rock salt GaN with Mg on 16.7% of the cation sites and Ta on 8.33% of the cation sites, stress-free, one quasi-random Ga36Mg8Ta4N48 cell by r²SCAN (remark: the same calculation in r2SCAN+rVV10 missed its lab check) => energy relative to the wurtzite phase 594.8 meV per formula unit
h-BN-like Zn₀.₆₇Mg₀.₃₃O with 4.17% Ce and 4.17% compensating vacancies on the cation sublattice, constrained to be planar, fully relaxed Zn₂₈Mg₁₆Ce₂O₄₈ supercell, one special quasi-random structure by HSE06 on r2SCAN+rVV10 geometries (remark: not checked against measurements) => energy relative to the wurtzite phase 43.7 meV per formula unit
AlN:Mg (rock salt, 18.8 cation% Mg, 6.25% of N sites vacant for charge compensation), fully relaxed Al₃₉Mg₉N₄₅ supercell, one special quasi-random structure by GGA-PBEsol (remark: the same calculation in r2SCAN+rVV10 missed its lab check) => energy relative to the wurtzite phase 73.5 meV per formula unit
layered hexagonal Al₀.₇₅Sc₀.₂₅N alloyed with Zn and Ti (8.33% and 8.33% of the cation sublattice, respectively), flat layers imposed, fully relaxed Al₂₈Sc₁₂Ti₄Zn₄N₄₈ supercell, one special quasi-random structure by LDA (remark: not checked against measurements) => energy relative to the wurtzite phase 32.2 meV per formula unit
zinc blende GaN with Ca on 16.7% of the cation sites and Sn on 16.7% of the cation sites, stress-free, one quasi-random Ga32Ca8Sn8N48 cell by r2SCAN+rVV10 (remark: not checked against measurements) => energy relative to the wurtzite phase 24.5 meV per formula unit
ZB ZnO containing 16.7% sodium and 16.7% yttrium (cation basis), fully relaxed Zn₃₂Na₈Y₈O₄₈ supercell, one special quasi-random structure by r2SCAN+rVV10 (remark: not checked against measurements) => energy relative to the wurtzite phase 34.5 meV per formula unit
layered hexagonal GaN alloyed with Ca and Nb (16.7% and 8.33% of the cation sublattice, respectively), flat layers imposed, fully relaxed Ga₃₆Ca₈Nb₄N₄₈ supercell, one special quasi-random structure by r²SCAN (remark: not checked against measurements) => energy relative to the wurtzite phase 330.6 meV per formula unit
zb-AlN with 6.25% of the cations replaced by Ca and 2.08% of the N sites left vacant for charge compensation, fully relaxed Al₄₅Ca₃N₄₇ supercell, one special quasi-random structure by r²SCAN (remark: not checked against measurements) => energy relative to the wurtzite phase 58.8 meV per formula unit
Si/C co-substituted B1-AlN (Si on 2.08% of cation sites, C on 2.08% of anion sites), fully relaxed Al₄₇SiCN₄₇ supercell, one special quasi-random structure by GGA-PBEsol (remark: the same calculation in r2SCAN+rVV10 missed its lab check) => energy relative to the wurtzite phase 232.3 meV per formula unit
layered hexagonal (held flat) AlN with In on 12.5% of the cation sites and Y on 12.5% of the cation sites, stress-free, one quasi-random Al36In6Y6N48 cell by r2SCAN+rVV10 (remark: not checked against measurements) => energy relative to the wurtzite phase 254.7 meV per formula unit
ZB GaN containing 25% calcium and 12.5% niobium (cation basis), fully relaxed Ga₃₀Ca₁₂Nb₆N₄₈ supercell, one special quasi-random structure by LDA (remark: not checked against measurements) => energy relative to the wurtzite phase 37.0 meV per formula unit
zinc blende GaN with Zn on 37.5% of the cation sites and W on 12.5% of the cation sites, stress-free, one quasi-random Ga24Zn18W6N48 cell by r2SCAN+rVV10 (remark: not checked against measurements; a structure has almost no gap, so the k-mesh may be too coarse) => energy relative to the wurtzite phase -54.6 meV per formula unit